{"compound": "CoRhPd", "space_group": "Cmcm", "method": "r2SCAN meta-GGA", "width of hyperbolic range [eV]": 0.00, "mean interband ε2 from 800 to 2500 nm": 53}
{"compound": "Sc2ZrSnN", "space_group": "P4/mmm", "method": "r2SCAN meta-GGA", "width of hyperbolic range [eV]": 0.00, "mean interband ε2 from 800 to 2500 nm": 24}
{"compound": "Cu3Sb", "space_group": "P63/mmc", "method": "r2SCAN meta-GGA", "width of hyperbolic range [eV]": 0.00, "mean interband ε2 from 800 to 2500 nm": 51}
{"compound": "RhGeS3", "space_group": "P21/m", "method": "r²SCAN+rVV10", "width of hyperbolic range [eV]": 0.08, "mean interband ε2 from 800 to 2500 nm": 9.7}
{"compound": "LaRhCuGa2", "space_group": "P4/nmm", "method": "r2SCAN meta-GGA", "width of hyperbolic range [eV]": 0.00, "mean interband ε2 from 800 to 2500 nm": 40}
{"compound": "SnTe2", "space_group": "P63mc", "method": "r²SCAN+rVV10", "width of hyperbolic range [eV]": 0.00, "mean interband ε2 from 800 to 2500 nm": 25}
{"compound": "ScZr2", "space_group": "C2/c", "method": "r2SCAN meta-GGA", "width of hyperbolic range [eV]": 0.00, "mean interband ε2 from 800 to 2500 nm": 41}
{"compound": "Y4NBr3Cl2", "space_group": "C2/m", "method": "r²SCAN+rVV10", "width of hyperbolic range [eV]": 0.64, "mean interband ε2 from 800 to 2500 nm": 5.1}
{"compound": "Sc2Pd", "space_group": "Pnma", "method": "r2SCAN meta-GGA", "width of hyperbolic range [eV]": 0.00, "mean interband ε2 from 800 to 2500 nm": 31}
{"compound": "LaCuIn5", "space_group": "P4/mmm", "method": "r2SCAN meta-GGA", "width of hyperbolic range [eV]": 0.00, "mean interband ε2 from 800 to 2500 nm": 50}
{"compound": "YSc2Al", "space_group": "Immm", "method": "r2SCAN meta-GGA", "width of hyperbolic range [eV]": 0.00, "mean interband ε2 from 800 to 2500 nm": 29}
{"compound": "IrCu2Zn8", "space_group": "Immm", "method": "r2SCAN meta-GGA", "width of hyperbolic range [eV]": 0.00, "mean interband ε2 from 800 to 2500 nm": 40}
{"compound": "TiMo3B4", "space_group": "Amm2", "method": "r2SCAN meta-GGA", "width of hyperbolic range [eV]": 0.00, "mean interband ε2 from 800 to 2500 nm": 42}
{"compound": "LaPd5Ga7", "space_group": "Imm2", "method": "r2SCAN meta-GGA", "width of hyperbolic range [eV]": 0.00, "mean interband ε2 from 800 to 2500 nm": 53}
{"compound": "Y2Ru3Pd", "space_group": "R-3m", "method": "r2SCAN meta-GGA", "width of hyperbolic range [eV]": 0.00, "mean interband ε2 from 800 to 2500 nm": 58}
{"compound": "Sr3PtCu", "space_group": "P21/m", "method": "r2SCAN meta-GGA", "width of hyperbolic range [eV]": 0.00, "mean interband ε2 from 800 to 2500 nm": 19}
{"compound": "Na6BaHg2", "space_group": "P4/mmm", "method": "r2SCAN meta-GGA", "width of hyperbolic range [eV]": 0.00, "mean interband ε2 from 800 to 2500 nm": 33}
{"compound": "Au3Zn2Sn2", "space_group": "C2/m", "method": "r2SCAN meta-GGA", "width of hyperbolic range [eV]": 0.00, "mean interband ε2 from 800 to 2500 nm": 50}
{"compound": "Mg4ZrRh5", "space_group": "P4/mmm", "method": "r2SCAN meta-GGA", "width of hyperbolic range [eV]": 0.00, "mean interband ε2 from 800 to 2500 nm": 30}
{"compound": "Hf4C2SbS", "space_group": "P-6m2", "method": "r2SCAN meta-GGA", "width of hyperbolic range [eV]": 0.00, "mean interband ε2 from 800 to 2500 nm": 34}
{"compound": "Ca2Ir3AgSn4", "space_group": "P-4m2", "method": "r2SCAN meta-GGA", "width of hyperbolic range [eV]": 0.00, "mean interband ε2 from 800 to 2500 nm": 43}
{"compound": "MgCu5Zn2", "space_group": "Immm", "method": "r2SCAN meta-GGA", "width of hyperbolic range [eV]": 0.00, "mean interband ε2 from 800 to 2500 nm": 26}
{"compound": "SrZn6Si2", "space_group": "P4/mmm", "method": "r2SCAN meta-GGA", "width of hyperbolic range [eV]": 0.00, "mean interband ε2 from 800 to 2500 nm": 38}
{"compound": "Ca2RuCu3Ge4", "space_group": "P-4m2", "method": "r2SCAN meta-GGA", "width of hyperbolic range [eV]": 0.00, "mean interband ε2 from 800 to 2500 nm": 31}
{"compound": "Ca4Mg3Ga", "space_group": "P4/mmm", "method": "r2SCAN meta-GGA", "width of hyperbolic range [eV]": 0.00, "mean interband ε2 from 800 to 2500 nm": 18}
{"compound": "Mg2Cu3Ga4", "space_group": "Fmmm", "method": "r2SCAN meta-GGA", "width of hyperbolic range [eV]": 0.00, "mean interband ε2 from 800 to 2500 nm": 54}
{"compound": "BaRhCuSb2", "space_group": "P4/nmm", "method": "r2SCAN meta-GGA", "width of hyperbolic range [eV]": 0.00, "mean interband ε2 from 800 to 2500 nm": 21}
{"compound": "Hf6PdSe2", "space_group": "P-62m", "method": "r2SCAN meta-GGA", "width of hyperbolic range [eV]": 0.00, "mean interband ε2 from 800 to 2500 nm": 41}
{"compound": "Sc4MgRhCu2", "space_group": "R-3m", "method": "r2SCAN meta-GGA", "width of hyperbolic range [eV]": 0.00, "mean interband ε2 from 800 to 2500 nm": 27}
{"compound": "VRh6Ir", "space_group": "P4/mmm", "method": "r2SCAN meta-GGA", "width of hyperbolic range [eV]": 0.00, "mean interband ε2 from 800 to 2500 nm": 92}
{"compound": "BaMgCuGa", "space_group": "R3m", "method": "r2SCAN meta-GGA", "width of hyperbolic range [eV]": 0.00, "mean interband ε2 from 800 to 2500 nm": 33}
{"compound": "La2AgAu3Sn4", "space_group": "P-4m2", "method": "r2SCAN meta-GGA", "width of hyperbolic range [eV]": 0.00, "mean interband ε2 from 800 to 2500 nm": 26}